r²SCAN gives Ge(PO4)(OH) (P21/c) a density-of-states mass of conduction electrons of 0.49 mₑ, a conduction-band effective DOS at 300 K of 8.7e+18 per cm³, an energy of the next conduction band above the lowest one of 1.25 eV, an effective mass of holes of 2.3 mₑ, a mh* (DOS) of 4.7 mₑ and an effective density of states at the valence band edge at 300 K of 2.6e+20 per cm³.
r²SCAN predicts that VAu8 (I4/mmm, #139) has a net magnetic moment μ of 0.00 μB per atom.
r2SCAN+U predicts that BaNiPdO4 (Imma, #74) has a convex hull distance ΔE_hull of 206 meV/atom and a density of 6.29 g/cm³.
r²SCAN gives Co3Ni (R-3m, #166) a λ_dip (reflectance) of 500 nm and a reflectance at the local minimum of the reflection spectrum of 59 %.
HSE gives C26H22Cu3N8O10 (P-1) a calculated electronic band gap of 2.56 eV.
r²SCAN predicts that Sr2Pt3Al8 (P42/nmc, #137) has a Sr 4d projected DOS at the Fermi level (states/eV per Sr atom) of 0.30, a Pt 5d projected DOS at the Fermi level (states/eV per Pt atom) of 0.13 and an Al 3p projected DOS at the Fermi level (states/eV per Al atom) of 0.21.
r2SCAN+rVV10 predicts that Sn3AsSe2 (C2/c) has a plasma energy ħω_p of 4.43 eV, a Fermi velocity vF (rms) of 7.47 ×10⁵ m/s, a λ × ρ0 of 20.0 ×10⁻¹⁶ Ω m², a minimum plasma frequency of 4.28 eV, a plasma frequency along the direction where it is highest of 4.68 eV and a ρλ along the most favorable axis of 18.5 ×10⁻¹⁶ Ω m².
r2SCAN+rVV10 predicts that Fr2ThBr6 (Fm-3m, #225) has a formation energy of -2.06 eV per atom.
r2SCAN+U predicts that CsRbMnF5 (Pmmm, #47) has an average Bader volume of Cs of 34.7 Å³, an average Bader volume of Rb of 25.6 Å³, an average Bader volume of Mn of 7.4 Å³ and an average Bader volume of F of 15.5 Å³.
r²SCAN predicts that Sr3Pt3Sn (Cmcm, #63) has a width of the hyperbolic region of 0.00 eV and an average imaginary part of the interband relative permittivity (800–2500 nm) of 27.
r2SCAN+rVV10 gives Ba2SrPbSe4 (P2/m) an average Bader charge of Ba of 1.42 e, an average Bader charge of Sr of 1.51 e, an average Bader charge of Pb of 0.97 e and an average Bader charge of Se of -1.33 e.
r2SCAN with spin–orbit coupling predicts that KTaBr3Cl3 (R3m, #160) has a SOC-induced valence-band spin splitting of 0.00 meV and a conduction-electron spin splitting of 0.00 meV.